DFT results

* bare GaP(110), etch step (*P)2(*PF)GaF → the surface without it + GaF(g) (GaF leaving; once the site has reacted with 1 F2), 1.25 nm² cell: r2SCAN+rVV10 (remark: a structure isn't fully relaxed; it's only for a move to another site; its electronic state is in doubt; the saddle may be that of another motion) Ga–P separation at the saddle point (shortest of 3 bonds broken in the reaction) 2.95 Å, length of the longest of 3 scissile Ga-P bonds in the transition-state geometry 5.25 Å, lower bound on ν‡, the imaginary frequency at the saddle point 209 cm^-1